Simulation summary

We ran DFT-PBE on TiTa2Nb2N5 [C2/m] and found that its density of electronic states g(E) within roughly 0.2 eV on either side of the Fermi level is 0.348 states/eV per atom.
We ran GW (G0W0 from PBE) on SiSe2 [I-42d] and found that its computed minimum direct band gap is 3.349 eV.
We ran DFT-PBEsol on Ni3Sb [P63/mmc] (+1.5% biaxial strain in the (0001) plane, other dimensions held) and found that its minimum optical phonon frequency ω_min at the Γ point (imaginary modes negative) is 94.06 cm-1.
When BaSrHf2O6 [Amm2] is calculated with MACE-MPA-0 (machine-learned potential), the ΔH_f is -3.38 eV atom⁻¹.
We ran DFT-PBE on Mn2ZrTiO6 [R3] (+0.75% biaxial strain in the (0001) plane) and found that its computed minimum direct band gap is 1.412 eV.
When Ti2AlO4 [Fd-3m] (at 9 GPa) is calculated with DFT-PBEsol, the density of electronic states g(E) within roughly 0.4 eV on either side of the Fermi level is 0.462 states/eV per atom.
When Zr3HfO8 [Pmm2] is calculated with HSE06@PBE, the computed minimum direct band gap is 6.268 eV.
We ran DFT-PBEsol on PtCoO2 [R-3m] (+0.75% biaxial strain in the (11-20) plane) (remark: doubtful) and found that its average band velocity magnitude at E_F is 6.042 10⁵ m/s.